DFT-PBE gives HfO8Ti2V (Pmm2, no. 25) a net moment of 0.1 μB per atom.
PBE+U predicts that Fe3O5Pb2 (P2/m, no. 10) has a net moment of 0.0 μB per atom.